Computed values

| Compound | Space group | Case | Method | Remark | Result |
|---|---|---|---|---|---|
| ordered RhAs0.5Sb0.5 | P21/c | (001) face, d_slab = 5.8 Å | DFT-r2SCAN | - | mean density of states in a window of roughly ±0.2 eV centred on E_F 0.686 states/eV per atom |
| Ir2In3 | P-3m1 | - | DFT (LDA) | - | mean density of states in a window of roughly ±0.2 eV centred on E_F 0.588 states/eV per atom |
| Co2Pt | I4/mmm | (110) face, d_slab = 7.4 Å | DFT-HSE06 | - | mean density of states in a window of roughly ±0.2 eV centred on E_F 0.271 states/eV per atom; electron spin polarization in an energy window around E_F -26.58 %; maximum site-projected spin moment 2.298 Bohr magnetons |
| TaPtSe2Te2 | Pm | - | DFT-r2SCAN | doubtful: the average over energy may be far from the value at the Fermi level itself, and can even change the other way | mean density of states in a window of roughly ±0.2 eV centred on E_F 0.511 states/eV per atom |
| FeAuSb4 | P2/m | (110) face, d_slab = 12.5 Å | MS-PBEl | - | mean density of states in a window of roughly ±0.2 eV centred on E_F 0.261 states/eV per atom |
| CaCoSb2 | - | (101) surface slab, slab thickness of about 8 Å, surface indexed in the ordered cell | DFT (LDA) | - | mean density of states in a window of roughly ±0.2 eV centred on E_F 0.483 states/eV per atom |
| TiSnSb | Fddd | (010) face, d_slab = 12.1 Å | DFT (LDA) | - | mean density of states in a window of roughly ±0.2 eV centred on E_F 0.718 states/eV per atom |
| MgIn4Ga4 | I4/mmm | (001) face, d_slab = 7.1 Å | DFT-r2SCAN | doubtful | mean density of states in a window of roughly ±0.2 eV centred on E_F 0.216 states/eV per atom |
| ScAu8Ga2 | C2/m | (001) face, d_slab = 6.5 Å | DFT-PBEsol | - | mean density of states in a window of roughly ±0.2 eV centred on E_F 0.382 states/eV per atom |
| Sc3PdO | I4/mcm | - | DFT-PBEsol | - | mean density of states in a window of roughly ±0.2 eV centred on E_F 0.904 states/eV per atom |
| dihafnium silicide (Hf2Si) | - | (100) surface slab, t ≈ 10 Å, outermost Hf atoms replaced with Nb | DFT-r2SCAN | - | mean density of states in a window of roughly ±0.2 eV centred on E_F 0.867 states/eV per atom |
| Pd5Ag7 | C2/m | (100) face, d_slab = 19.3 Å | optPBE-vdW | - | mean density of states in a window of roughly ±0.2 eV centred on E_F 0.399 states/eV per atom |
| In2GaAs2Sb | P-3m1 | (10-10) face, d_slab = 3.4 Å | DFT-r2SCAN | - | mean density of states in a window of roughly ±0.2 eV centred on E_F 0.568 states/eV per atom |
| Mg2NbPd3 | P4/mmm | - | DFT-PBEsol | - | mean density of states in a window of roughly ±0.2 eV centred on E_F 0.417 states/eV per atom; Hill shear modulus 59.50 GPa; E_VRH 155.1 GPa; C11 223.1 GPa; C12 71.37 GPa; C13 110.1 GPa |
| TaNbCrRu | P4mm | (110) surface, 6.6 Å film | DFT-r2SCAN | - | mean density of states in a window of roughly ±0.2 eV centred on E_F 0.617 states/eV per atom; electron spin polarization in an energy window around E_F -19.27 %; maximum site-projected spin moment 2.865 Bohr magnetons |
| Au3Ag5 | I-4m2 | (100) face, d_slab = 10.2 Å | DFT-HSE06 | - | mean density of states in a window of roughly ±0.2 eV centred on E_F 0.224 states/eV per atom |
| Zr8Cu | I4/mmm | (100) face, d_slab = 14.2 Å | DFT-PBEsol | - | mean density of states in a window of roughly ±0.2 eV centred on E_F 1.309 states/eV per atom |
| Mg6Pt5Ag | P2/m | (001) face, d_slab = 6.8 Å | HISS | doubtful | mean density of states in a window of roughly ±0.2 eV centred on E_F 0.259 states/eV per atom |
| TiVAl2 | P4/mmm | (110) surface, 3.8 Å film | DFT (LDA) | - | mean density of states in a window of roughly ±0.2 eV centred on E_F 1.028 states/eV per atom; electron spin polarization in an energy window around E_F -39.21 %; maximum site-projected spin moment 0.535 Bohr magnetons |
| Ta2WGe6 | C222 | - | rev-vdW-DF2 | - | mean density of states in a window of roughly ±0.2 eV centred on E_F 0.296 states/eV per atom |
| FeRh2Pt | I-4m2 | - | DFT-r2SCAN | - | mean density of states in a window of roughly ±0.2 eV centred on E_F 0.962 states/eV per atom; average band velocity magnitude at E_F 2.949 10⁵ m/s; electron spin polarization in an energy window around E_F 17.66 %; maximum site-projected spin moment 3.353 Bohr magnetons |
| TaPt5 | C2/m | (010) surface, 7.8 Å film | DFT-HSE06 | - | mean density of states in a window of roughly ±0.2 eV centred on E_F 0.455 states/eV per atom |
| CoV | P63/mmc | (10-10) surface, 12.2 Å film | DFT-r2SCAN | doubtful | mean density of states in a window of roughly ±0.2 eV centred on E_F 0.919 states/eV per atom; electron spin polarization in an energy window around E_F -14.37 %; maximum site-projected spin moment 1.857 Bohr magnetons |
| Sr6MgAg | I4/mmm | (100) face, d_slab = 11.4 Å | DFT-r2SCAN | doubtful | mean density of states in a window of roughly ±0.2 eV centred on E_F 1.086 states/eV per atom |